[LAK on r²SCAN geometries] InGaZnO4 in the amorphous phase, O atom (bonded to 2 In and 2 Zn; 2.70 Å from the defect) at interstitial H (charge -1; as H on metal; nearest metals In at 1.8 Å, In at 2.2 Å, Zn at 2.4 Å, Ga at 3.1 Å and Ga at 3.3 Å) (remark: such values missed their lab check; a learned potential made the glass; usually not the lowest form at this charge; includes a lasting rearrangement of the glass): quadrupole coupling C_Q of ¹⁷O = 1.49 MHz
[rev-vdW-DF2] the reaction MoCl4(g) + 4 SiH3N(CH3)2(g) → MoSi2(s) + 4 CH3NCH2(g) + 2 SiCl2(g) + 8 H2(g) (remark: this method missed its lab check, putting depositions too far uphill): electronic reaction energy = 4.20 eV, reaction free energy with each gas at 1 bar (200 °C) = -2.11 eV, reaction free energy with each gas at 1 bar (300 °C) = -3.21 eV, reaction free energy with each gas at 1 bar (400 °C) = -4.33 eV